Calculated properties

Task: estimate the r2SCAN result for Ir5CuAl4 [P4/mmm].
Answer: density 14.15 g/cm³, mean distance to the nearest neighbour 2.555 Å, lattice constant a 2.985 Å, lattice constant c 14.92 Å and mean distance from the Ir site to its first shell of neighbours 2.735 Å

Task: estimate the r2SCAN result for YZrAg<sub>2</sub> [Amm2].
Answer: density 7.403 g/cm³, mean distance to the nearest neighbour 2.936 Å, lattice constant a 4.644 Å, lattice constant b 3.434 Å, lattice constant c 11.13 Å and mean distance from the Ag site to its 9 nearest neighbours 2.994 Å

Task: estimate the r2SCAN result for ordered W<sub>0.5</sub>Mo<sub>0.5</sub> [C2/m].
Answer: density 14.72 g/cm³, mean distance to the nearest neighbour 2.731 Å, lattice constant a 9.480 Å, lattice constant b 4.469 Å, lattice constant c 5.472 Å and β of the conventional cell 125.2 °

Task: estimate the HSE06 result for ordered In<sub>0.75</sub>Al<sub>0.25</sub>As<sub>0.5</sub>Sb<sub>0.25</sub>P<sub>0.25</sub> [Cm].
Answer: density 5.037 g/cm³, mean distance to the nearest neighbour 2.533 Å, lattice constant a 8.577 Å, lattice constant b 8.560 Å, lattice constant c 6.053 Å and β of the conventional cell 90.39 °

Task: estimate the rVV10 result for SbOF [P2<sub>1</sub>].
Answer: density 5.354 g/cm³, mean distance to the nearest neighbour 2.063 Å, lattice constant a 3.760 Å, lattice constant b 4.180 Å, lattice constant c 6.208 Å and β of the conventional cell 94.68 °

Q: What does r2SCAN give for TaAl [P-6m2]?
A: The density is 10.12 g/cm³, the mean distance to the nearest neighbour is 2.859 Å, the lattice constant a is 2.920 Å, the lattice constant c is 4.618 Å and the mean distance from the Ta site to its 12 nearest neighbours is 2.889 Å.

Q: What does r2SCAN give for ordered AlP<sub>0.5</sub>Sb<sub>0.5</sub> [Cm]?
A: The density is 3.488 g/cm³, the mean distance to the nearest neighbour is 2.450 Å, the lattice constant a is 13.61 Å, the lattice constant b is 4.113 Å, the lattice constant c is 7.142 Å and the β of the conventional cell is 100.1 °.

Task: estimate the r2SCAN result for FrRb3I4 [Cmmm].
Answer: density 3.816 g/cm³, mean distance to the nearest neighbour 3.721 Å, lattice constant a 10.70 Å, lattice constant b 15.09 Å, lattice constant c 5.320 Å and mean distance from the Rb site to its 6 nearest neighbours 3.739 Å

Q: What does r2SCAN give for Hf<sub>4</sub>AsN<sub>2</sub>S [P-6m2]?
A: The density is 11.93 g/cm³, the mean distance to the nearest neighbour is 2.372 Å, the lattice constant a is 3.377 Å, the lattice constant c is 11.97 Å and the mean distance from the As site to its 6 nearest neighbours is 2.695 Å.

Task: estimate the r2SCAN result for VMoN [P31m].
Answer: density 7.890 g/cm³, mean distance to the nearest neighbour 2.008 Å, lattice constant a 5.022 Å, lattice constant c 4.651 Å and mean distance from the V site to its 3 nearest neighbours 1.984 Å

Q: What does HSE06 give for MgZn2S3 [P3m1]?
A: The density is 3.333 g/cm³, the mean distance to the nearest neighbour is 2.370 Å, the lattice constant a is 3.890 Å, the lattice constant c is 19.10 Å and the mean distance from the Zn site to its 4 nearest neighbours is 2.367 Å.

Q: What does HSE06 give for ordered In<sub>0.6</sub>Al<sub>0.4</sub>N [I-4m2]?
A: The density is 5.879 g/cm³, the mean distance to the nearest neighbour is 2.032 Å, the lattice constant a is 3.347 Å, the lattice constant c is 23.62 Å and the mean distance from the N site to its 4 nearest neighbours is 2.054 Å.

Task: estimate the r2SCAN result for half-Heusler MgNiSb [F-43m].
Answer: density 6.193 g/cm³, mean distance to the nearest neighbour 2.612 Å, lattice constant a 6.033 Å and mean distance from the Mg site to its 4 nearest neighbours 2.612 Å
In the lab, it shows a = 6.048 Å (cubic fluorite-like).

Q: What does r2SCAN give for MgSc<sub>3</sub>Pt<sub>2</sub> [P4/mmm]?
A: The density is 7.905 g/cm³, the mean distance to the nearest neighbour is 2.874 Å, the lattice constant a is 3.391 Å, the lattice constant c is 10.04 Å and the mean distance from the Pt site to its 14 nearest neighbours is 3.071 Å.

Task: estimate the r2SCAN result for Ga4Al2As3P3 [P3m1].
Answer: density 4.178 g/cm³, mean distance to the nearest neighbour 2.394 Å, lattice constant a 3.921 Å, lattice constant c 19.41 Å and mean distance from the As site to its 4 nearest neighbours 2.433 Å

Q: What does r2SCAN give for ordered Ba<sub>0.25</sub>Sr<sub>1.75</sub>Au [P3m1]?
A: The density is 4.917 g/cm³, the mean distance to the nearest neighbour is 3.125 Å, the lattice constant a is 9.155 Å, the lattice constant c is 7.158 Å, the mean distance from Ba to its 3 nearest neighbours is 3.213 Å and the mean distance from Sr to its 3 nearest neighbours is 3.128 Å.